## InGaZnO4 (space group R3m) with 6.25% B substitution on the Zn sublattice (7.7×10²⁰ cm⁻³), Ga and Zn in different layers, q = 0 dopant with periodic images, r2SCAN lattice of the undoped host, site point group m
DFT-r2SCAN results
remark: not checked against measurements; another form is close in energy, and other methods may prefer it
mean NN distance d_NN of B: 1.544 Å
smallest interatomic separation between B and its nearest neighbors (NN): 1.532 Å
longest B nearest-neighbor bond length: 1.551 Å
B displacement from the substitutional site: 0.08 Å
avg. NN bond length of the replaced host atom (undoped): 1.987 Å
average relative change in lattice parameter for an unconstrained cell: -0.235 %